[optPBE-vdW] Sn3InAu6 (Cmc2_1), (110) face, thickness t = 13.9 Å: DOS within ~0.2 eV of E_F = 0.373 states/eV per atom
[DFT-PBEsol] Ag3Au (Cmcm), (001) face, thickness t = 9.4 Å: DOS within ~0.2 eV of E_F = 0.240 states/eV per atom
[DFT-PBEsol] Ag4Au (R-3m), (10-11) face, thickness t = 4.9 Å: DOS within ~0.2 eV of E_F = 0.274 states/eV per atom
[DFT-r2SCAN] Pd5Fe (Cmmm), (010) face, thickness t = 11.4 Å: DOS within ~0.2 eV of E_F = 0.757 states/eV per atom, electron spin polarization in an energy window around E_F = -47.44 %, largest atomic spin magnetic moment = 3.528 μB
[DFT-r2SCAN] Pd3Te2 (Ibam): DOS within ~0.2 eV of E_F = 0.567 states/eV per atom
[TM] GaV2C (R3m), (11-20) face, thickness t = 5.8 Å: DOS within ~0.2 eV of E_F = 0.644 states/eV per atom, electron spin polarization in an energy window around E_F = 19.54 %, largest atomic spin magnetic moment = 0.781 μB
[HISS] NiRuW2, (100)-oriented film, approximately 8 Å in thickness, {110}-oriented in the parent tetragonal frame, cobalt in place of the outermost nickel: DOS within ~0.2 eV of E_F = 0.655 states/eV per atom
[optPBE-vdW] Co2Rh (P4/nmm), (101) face, thickness t = 10.0 Å: DOS within ~0.2 eV of E_F = 1.442 states/eV per atom, electron spin polarization in an energy window around E_F = -33.17 %, largest atomic spin magnetic moment = 1.811 μB
[DFT-r2SCAN] Rh3MnHf4 (P4/mmm), (110) face, thickness t = 11.4 Å: DOS within ~0.2 eV of E_F = 0.538 states/eV per atom
[DFT-HSE06] NbRhAl2 (P4/mmm): DOS within ~0.2 eV of E_F = 0.301 states/eV per atom, ⟨v_F⟩ = 6.051 10⁵ m/s
[DFT (LDA)] CaYIr2Ga (Imm2): DOS within ~0.2 eV of E_F = 0.540 states/eV per atom
[DFT-HSE06] RhHfAs (Pnma), (001) face, thickness t = 11.3 Å: DOS within ~0.2 eV of E_F = 0.234 states/eV per atom
[DFT-PBEsol] Zr4TiIn3 (I4/mmm): DOS within ~0.2 eV of E_F = 0.943 states/eV per atom, Hill-averaged shear modulus G_H = 48.67 GPa, E_VRH = 126.5 GPa, single-crystal elastic constant C11 = 140.2 GPa, single-crystal elastic constant C12 = 94.62 GPa, single-crystal elastic constant C13 = 81.37 GPa
[DFT-r2SCAN] In3Ag (P-6m2), (11-20) face, thickness t = 6.5 Å (remark: doubtful): DOS within ~0.2 eV of E_F = 0.348 states/eV per atom
[HISS] Al2CuAg2 (R-3m), (10-11) face, thickness t = 7.4 Å: DOS within ~0.2 eV of E_F = 0.365 states/eV per atom
[r2SCAN+SOC] Ru4PdSi5 (P4/mmm), (110) surface, 4.1 Å film (remark: doubtful): DOS within ~0.2 eV of E_F = 0.504 states/eV per atom
[SCAN+rVV10] ZrHf2Mg (P4mm), (110) face, thickness t = 10.9 Å: DOS within ~0.2 eV of E_F = 1.127 states/eV per atom
[HSE03] RhPtGe2 (Pmn21), (010) surface, 16.6 Å film: DOS within ~0.2 eV of E_F = 0.345 states/eV per atom
[PBEsol+D3(BJ)] GaMg2 (P-62m), (10-10) face, thickness t = 9.4 Å: DOS within ~0.2 eV of E_F = 0.318 states/eV per atom
[DFT-r2SCAN] RuMnNbTi, (110)-oriented film, ≈9 Å thick, Mn → Re substitution at the outermost Mn sites: DOS within ~0.2 eV of E_F = 0.677 states/eV per atom
[optB88-vdW] Pd2YSb (P6_3/mmc), (10-10) face, thickness t = 11.7 Å: DOS within ~0.2 eV of E_F = 0.631 states/eV per atom
[DFT-PBEsol] RuNb8, (101)-oriented film, thickness ≈ 9 Å, indexed as {310} in the underlying cubic cell: DOS within ~0.2 eV of E_F = 1.022 states/eV per atom
[BEEF-vdW] TlFe2S2 (I4/mmm), (100) face, thickness t = 7.3 Å: DOS within ~0.2 eV of E_F = 0.633 states/eV per atom
[v2-sregTM] InZnAgTi (P4mm), (110) face, thickness t = 8.4 Å: DOS within ~0.2 eV of E_F = 0.719 states/eV per atom
[HSEsol] TiScP (P4/nmm), (001) face, thickness t = 14.1 Å: DOS within ~0.2 eV of E_F = 0.572 states/eV per atom
[r2SCAN+SOC] L12 Ir3U: DOS within ~0.2 eV of E_F = 1.167 states/eV per atom, ⟨v_F⟩ = 2.125 10⁵ m/s
[r2SCAN+rVV10] NiPt2CoFe6 (P4mm), (110) face, thickness t = 7.7 Å: DOS within ~0.2 eV of E_F = 0.622 states/eV per atom, electron spin polarization in an energy window around E_F = -56.20 %, largest atomic spin magnetic moment = 3.424 μB
[DFT-HSE06] Bi2AsTe (R-3m), (10-10) face, thickness t = 3.9 Å (remark: doubtful): DOS within ~0.2 eV of E_F = 0.372 states/eV per atom
[r2SCAN+SOC] Al3Y2Si2 (C2/m), (001) face, thickness t = 6.4 Å: DOS within ~0.2 eV of E_F = 0.284 states/eV per atom
[DFT-HSE06] NiCo2Rh (P3m1), (11-20) face, thickness t = 6.4 Å: DOS within ~0.2 eV of E_F = 0.241 states/eV per atom, electron spin polarization in an energy window around E_F = 10.19 %, largest atomic spin magnetic moment = 2.217 μB
[DFT-r2SCAN] CoAl3 (P63/mmc): DOS within ~0.2 eV of E_F = 0.175 states/eV per atom
[DFT-PBEsol] Ir2SrGe2 (I4/mmm): DOS within ~0.2 eV of E_F = 0.277 states/eV per atom